Computed values

With r2SCAN+rVV10, we obtain for Y2SbAs (R-3m) a formation energy from the elements of -1.6 eV atom⁻¹.